Q: What does r²SCAN give for Y3AsP2O12 [C222] (remark: doubtful: the cell and its end members may not have kept one structure)?
A: The energy of mixing from YPO4 and YAsO4 in the P6222 structure is 1.679 meV/atom.